Simulation summary

tetragonal IrPd2Al2Pb (space group P4/mmm, #123) was studied in r²SCAN, where its density ρ equals 11.45 g/cm3, its cohesion energy equals 4.90 eV atom⁻¹ and its DOS(E_F) equals 0.262 per eV per atom.

orthorhombic La4Ni3O9 (space group Cmc21, #36) was studied in r²SCAN+U, where its density ρ equals 6.72 g/cm3 and its energy relative to competing phases equals 48 meV per atom.

Within r²SCAN, monoclinic Ca4MgTe3Se2 (space group Cm, #8) is found to have a density ρ of 4.15 g/cm3 and a cohesion energy of 4.05 eV atom⁻¹.

tetragonal PbCu16Be7Ge8Te32 (space group P-4, #81) was studied in HSEsol, where its density ρ equals 5.99 g/cm3 and its energy relative to competing phases equals 27 meV per atom.

Within r²SCAN, Sc7GaN7 (space group P4/nmm) is found to have a density ρ of 4.38 g/cm3, an energy relative to competing phases of 61 meV per atom, a cohesion energy of 6.28 eV atom⁻¹ and a DOS(E_F) of 0.08 per eV per atom.

Within r²SCAN, cubic ScZr3O3 (space group Pm-3m, #221) is found to have a density ρ of 6.54 g/cm3, an energy relative to competing phases of 194 meV per atom, a cohesion energy of 6.68 eV atom⁻¹ and a DOS(E_F) of 0.36 per eV per atom.

trigonal Ba5In3HfTa3O18 (space group P3m1, #156) was studied in r²SCAN, where its density ρ equals 7.61 g/cm3, its energy relative to competing phases equals 83 meV per atom and its cohesion energy equals 6.23 eV atom⁻¹.

Within r²SCAN, rhombohedral Y6Pt7Zn (space group R-3, #148) is found to have a density ρ of 11.35 g/cm3, an energy relative to competing phases of 82 meV per atom, a cohesion energy of 5.89 eV atom⁻¹ and a DOS(E_F) of 0.57 per eV per atom.

Within r²SCAN+rVV10, monoclinic LiBiTiO4 (space group P21/c, #14) is found to have a density ρ of 6.36 g/cm3, an energy relative to competing phases of 48 meV per atom and a cohesion energy of 5.34 eV atom⁻¹.

orthorhombic La2Lu3YMoSb2 (space group Amm2, #38) was studied in r²SCAN, where its density ρ equals 7.95 g/cm3, its energy relative to competing phases equals 22 meV per atom, its cohesion energy equals 4.63 eV atom⁻¹ and its DOS(E_F) equals 0.54 per eV per atom.

Within r²SCAN+rVV10, cubic Li2RhSb (space group F-43m, #216) is found to have a density ρ of 6.63 g/cm3, an energy relative to competing phases of 87 meV per atom, a cohesion energy of 3.55 eV atom⁻¹ and a DOS(E_F) of 0.44 per eV per atom.

Within r²SCAN+rVV10, cubic SrSnSe2 (space group Fd-3m, #227) is found to have a density ρ of 5.19 g/cm3, an energy relative to competing phases of 73 meV per atom and a cohesion energy of 4.05 eV atom⁻¹.

Within r²SCAN, CaTe2O5 (space group Pbcn) is found to have a density ρ of 4.46 g/cm3, an energy relative to competing phases of 28 meV per atom and a cohesion energy of 4.33 eV atom⁻¹.

Within r²SCAN, TlSr2MnMoReO12 (space group C2/c) is found to have a density ρ of 5.45 g/cm3, an energy relative to competing phases of 63 meV per atom and a cohesion energy of 5.29 eV atom⁻¹.

Within r²SCAN, trigonal Zr11N12 (space group P-31m, #162) is found to have a density ρ of 6.58 g/cm3, an energy relative to competing phases of 296 meV per atom, a cohesion energy of 6.83 eV atom⁻¹ and a DOS(E_F) of 0.20 per eV per atom.

Within r²SCAN+U, tetragonal RaCu2O4 (space group P4/mnc, #128) is found to have a density ρ of 5.92 g/cm3 and an energy relative to competing phases of 17 meV per atom.

cubic WRh2Zn (space group Fm-3m, #225) was studied in r²SCAN, where its density ρ equals 13.23 g/cm3, its energy relative to competing phases equals 242 meV per atom, its cohesion energy equals 5.19 eV atom⁻¹ and its DOS(E_F) equals 1.09 per eV per atom.

orthorhombic K2Pt3S4 (space group Fmmm, #69) was studied in r²SCAN, where its density ρ equals 6.09 g/cm3, its energy relative to competing phases equals 36 meV per atom and its cohesion energy equals 4.23 eV atom⁻¹.

Within r²SCAN, Ba2ZrO3 (space group Immm) is found to have a density ρ of 5.97 g/cm3, an energy relative to competing phases of 121 meV per atom, a cohesion energy of 5.92 eV atom⁻¹ and a DOS(E_F) of 0.12 per eV per atom.

rhombohedral ScGeS3 (space group R-3, #148) was studied in r²SCAN, where its density ρ equals 3.13 g/cm3, its energy relative to competing phases equals 54 meV per atom and its cohesion energy equals 4.56 eV atom⁻¹.

Within r²SCAN+rVV10, trigonal SrHgSn2P2 (space group P-3m1, #164) is found to have a density ρ of 6.18 g/cm3, an energy relative to competing phases of 44 meV per atom, a cohesion energy of 3.26 eV atom⁻¹ and a DOS(E_F) of 0.23 per eV per atom.

Within r²SCAN, Co3Ni2Ga (space group C2/m) is found to have a density ρ of 9.07 g/cm3, an energy relative to competing phases of 86 meV per atom, a cohesion energy of 4.47 eV atom⁻¹ and a DOS(E_F) of 0.68 per eV per atom.

monoclinic AlWO4 (space group P21/c, #14) was studied in r²SCAN+U, where its density ρ equals 7.68 g/cm3 and its energy relative to competing phases equals 15 meV per atom. Experiment gives AlWO4 (C2/m) a density of 7.69 g/cm³ (single crystal).

trigonal Ti6N7 (space group P-3m1, #164) was studied in r²SCAN, where its density ρ equals 5.18 g/cm3, its cohesion energy equals 6.45 eV atom⁻¹ and its DOS(E_F) equals 0.379 per eV per atom.